DFT results

[GGA-PBEsol] PbSe5Sn4 (I4/mmm) (remark: without LO-TO splitting): highest optical phonon frequency at Γ = 143 1/cm